crystal	symmetry	case	method	result
As2Ba5O2	Ima2, orthorhombic	-	r²SCAN + spin-orbit coupling	Seebeck coefficient at zero doping and T = 900 K -486 uV/K
B2CrGaO6	R-3, rhombohedral	at 600 K	r²SCAN+U	frequency ω at which the normalized cumulative κ_L of 100 nm grains reaches 50% 141 cm-1; frequency ω at which the normalized cumulative κ_L of 100 nm grains reaches 90% 339 cm-1